DFT results

r²SCAN gives a Zn atom (bonded to 4 O; 2.08 Å from the defect) at an O vacancy (charge +2; the missing O was bonded to 4 Zn; nearest metals Zn at 2.1 Å, Zn at 2.6 Å, Zn at 2.7 Å, Zn at 2.8 Å and Zn at 3.4 Å) in amorphous ternary oxide containing gallium and zinc in a mole ratio of 1 to 5 (remark: not checked against measurements; a learned potential made the glass; without the cell's charged background, about 0.2 eV higher per unit of positive charge; with the core hole its sign may differ) an initial-state Zn 1s binding energy relative to the average for zinc in the defect-free film of 0.33 eV and an initial-state Zn 1s core-level shift (CLS) from the same atom's binding energy in the pristine structure of 0.58 eV.

r²SCAN predicts that a Zn atom (bonded to 4 O and 1 H; to 4 O without the defect; 1.93 Å from the defect) at an O vacancy holding one H (charge -1; as H on metal; the missing O was bonded to 1 In and 3 Zn; nearest metals Zn at 1.6 Å, Zn at 1.9 Å, In at 2.1 Å, Zn at 2.5 Å and Zn at 3.1 Å) in amorphous ternary oxide containing indium and zinc in a mole ratio of 1 to 5 (remark: not checked against measurements; a learned potential made the glass; it may ionize in a larger cell; metals trap two of the electrons, and in HSE06 such forms are almost never as stable as charge +1; without the cell's charged background, about 0.2 eV higher per unit of positive charge; with the core hole its sign may differ) has an initial-state Zn 1s binding energy relative to the average for zinc in the defect-free film of 0.32 eV and an initial-state Zn 1s core-level shift (CLS) from the same atom's binding energy in the pristine structure of -0.28 eV.

r²SCAN predicts that a Zn atom (bonded to 4 O; 3.40 Å from the defect) at interstitial H (charge +1; as a hydroxyl; nearest metals Zn at 2.3 Å, Ga at 2.5 Å, Ga at 2.6 Å, Zn at 2.7 Å and Ga at 3.1 Å) in a-In–Ga–Zn–O with cation ratio In:Ga:Zn = 1:3:6 (remark: not checked against measurements; a learned potential made the glass; without the cell's charged background, about 0.2 eV higher per unit of positive charge; with the core hole its sign may differ) has an initial-state Zn 1s binding energy relative to the average for zinc in the defect-free film of -0.09 eV and an initial-state Zn 1s core-level shift (CLS) from the same atom's binding energy in the pristine structure of 0.04 eV.

r²SCAN predicts that a Zn atom (bonded to 3 O; to 4 O without the defect; 1.77 Å from the defect) at an O vacancy (charge 0; the missing O was bonded to 1 In, 1 Ga and 2 Zn; nearest metals Ga at 1.3 Å, Zn at 1.8 Å, Zn at 1.9 Å, In at 2.4 Å and In at 3.3 Å) in a-In–Ga–Zn–O with cation ratio In:Ga:Zn = 2:3:1 (remark: not checked against measurements; a learned potential made the glass; with the core hole its sign may differ) has an initial-state Zn 1s binding energy relative to the average for zinc in the defect-free film of 0.60 eV and an initial-state Zn 1s core-level shift (CLS) from the same atom's binding energy in the pristine structure of 0.74 eV.

r²SCAN predicts that a Zn atom (bonded to 4 O; 3.08 Å from the defect) at an O vacancy holding one H (charge -1; as H on metal; the missing O was bonded to 1 In and 3 Zn; nearest metals Zn at 1.3 Å, In at 2.0 Å, Zn at 2.1 Å, Zn at 2.3 Å and Zn at 3.1 Å) in amorphous In-Zn oxide (In:Zn = 1:3) (remark: not checked against measurements; a learned potential made the glass; it may ionize in a larger cell; metals trap two of the electrons, and in HSE06 such forms are almost never as stable as charge +1; without the cell's charged background, about 0.2 eV higher per unit of positive charge; with the core hole its sign may differ) has an initial-state Zn 1s binding energy relative to the average for zinc in the defect-free film of 0.05 eV and an initial-state Zn 1s core-level shift (CLS) from the same atom's binding energy in the pristine structure of 0.12 eV.

r²SCAN predicts that a Zn atom (bonded to 4 O; 3.25 Å from the defect) at interstitial H (charge +1; as a hydroxyl; nearest metals Ga at 2.5 Å, Zn at 2.6 Å, Ga at 3.2 Å, Zn at 3.3 Å and Ga at 3.3 Å) in amorphous ternary oxide containing gallium and zinc in a mole ratio of 2 to 1 (remark: not checked against measurements; a learned potential made the glass; includes a lasting rearrangement of the glass; without the cell's charged background, about 0.2 eV higher per unit of positive charge; with the core hole its sign may differ) has an initial-state Zn 1s binding energy relative to the average for zinc in the defect-free film of 0.28 eV and an initial-state Zn 1s core-level shift (CLS) from the same atom's binding energy in the pristine structure of -0.15 eV.

r²SCAN gives a Zn atom (bonded to 4 O; 2.40 Å from the defect) at interstitial H (charge +1; as a hydroxyl; nearest metals Zn at 2.4 Å, Zn at 2.5 Å, Zn at 2.5 Å, In at 2.6 Å and In at 3.0 Å) in a-In–Ga–Zn–O with cation ratio In:Ga:Zn = 2:1:2 (remark: not checked against measurements; a learned potential made the glass; includes a lasting rearrangement of the glass; without the cell's charged background, about 0.2 eV higher per unit of positive charge; with the core hole its sign may differ) an initial-state Zn 1s binding energy relative to the average for zinc in the defect-free film of -0.15 eV and an initial-state Zn 1s core-level shift (CLS) from the same atom's binding energy in the pristine structure of -0.17 eV.

r²SCAN gives a Zn atom (bonded to 4 O; 3.89 Å from the defect) at an O vacancy with one H 2.2 Å away (charge -1; as H on metal; the missing O was bonded to 2 Ga and 2 Zn; the metals nearest to the vacant site are Ga at 1.4 Å, Ga at 1.6 Å, Zn at 2.1 Å, Zn at 2.6 Å and Zn at 2.7 Å) in amorphous ternary oxide containing gallium and zinc in a mole ratio of 1 to 1 (remark: not checked against measurements; a learned potential made the glass; metals trap two of the electrons; without the cell's charged background, about 0.2 eV higher per unit of positive charge; with the core hole its sign may differ) an initial-state Zn 1s binding energy relative to the average for zinc in the defect-free film of 0.46 eV and an initial-state Zn 1s core-level shift (CLS) from the same atom's binding energy in the pristine structure of -0.08 eV.